Formula	Space group	Method	Remark	Result
LaCu2Sn2	P4/nmm	r2SCAN	-	interband imaginary permittivity ε″ at 0.5 eV 62; interband imaginary permittivity ε″ at 0.75 eV 26; interband imaginary permittivity ε″ at 1 eV 19; interband imaginary permittivity ε″ at 1.25 eV 17; interband imaginary permittivity ε″ at 1.5 eV 17; interband imaginary permittivity ε″ at 2 eV 19
orthorhombic In4 La1 Pd2 Y1	Amm2	r2SCAN	-	calculated bandgap energy 0.00 eV
monoclinic Ag2 Sn2 Sr1	C2/m	r2SCAN	-	plasma energy 5.40 eV; root mean square (RMS) electron velocity on the Fermi surface 9.46 ×10⁵ m/s; ρλ 16.2 ×10⁻¹⁶ Ω m²; lowest plasma frequency ω_p 4.83 eV; max. plasma freq. 6.37 eV; ρλ product along the best axis 12.3 ×10⁻¹⁶ Ω m²
orthorhombic B7 Cr1 Y3	Cmcm	r2SCAN	-	Y 4d PDOS at E_F (states/eV/Y atom) 0.32; Cr 3d PDOS at E_F (states/eV/Cr atom) 0.39; B 2p PDOS at E_F (states/eV/B atom) 0.079
triclinic B7 Bi3 O12	P-1	r2SCAN shifted to the HSE06 gap	-	RI (long-wavelength limit) 2.48; optical permittivity ε_opt 6.13; index of refraction n for 589 nm light 3.49; long-wavelength Δn 0.924; birefringence at 589 nm 2.893; photon energy at which the direct absorption coefficient reaches 1 μm⁻¹ 1.38 eV
monoclinic Ba4 I4 Rh1	C2/m	r2SCAN+rVV10	-	average net Bader charge per Ba atom 1.27 e; average net Bader charge per Rh atom -1.91 e; average net Bader charge per I atom -0.79 e
orthorhombic Bi1 Ga1 Sr2 Te5	Cmc2_1	r2SCAN+rVV10	-	CBM effective mass 0.20 mₑ
orthorhombic Cu1 S4 Sn1 V1	Imma	r2SCAN	-	V-site μ_spin magnitude (incl. SOC) 1.73 Bohr magnetons
monoclinic Co1 Ir5	C2/m	r2SCAN	-	Co 3d electron count per atom (filled states) 7.6; normalized first moment of the occupied Co 3d projected density of states about E_F -2.66 eV; Ir 5d electron count per atom (filled states) 7.9; normalized first moment of the occupied Ir 5d projected density of states about E_F -3.88 eV
monoclinic C27H18Br2	C2	r2SCAN+rVV10	-	elastic stiffness C11 11.3 GPa; elastic stiffness C12 8.0 GPa; elastic stiffness C13 6.0 GPa; elastic stiffness C22 22.2 GPa; elastic stiffness C23 4.7 GPa; elastic stiffness C33 18.0 GPa
orthorhombic Ba2 Ga1 Se5 Ti1	Cmc2_1	r2SCAN+rVV10	-	mean energy of the filled titanium 3d states measured from the valence band edge -2.01 eV; Se 4p electron count per atom (filled states) 4.9; mean energy of the filled selenium 4p states measured from the valence band edge -2.90 eV
orthorhombic Br2 Er1 S2 Sm1	Pmm2	r2SCAN+rVV10 shifted to the HSE06 gap	4f levels left out	photon energy at which the direct absorption coefficient reaches 1 μm⁻¹ 4.13 eV; calculated blueshift of the absorption onset from the bandgap 0.45 eV; photon energy at which the direct absorption coefficient reaches 10 μm⁻¹ 4.30 eV; α_dir(589 nm) 0.00 per μm; η_max of an ideal 0.5 μm thick solar cell (direct transitions only) 0.0 %